DFT results

Calculations on orthorhombic Cs₂ZnSe₂ (space group Ibam, orthorhombic) with HSE06 hybrid DFT yield a total magnetic moment per atom of 0.00 Bohr magnetons per atom.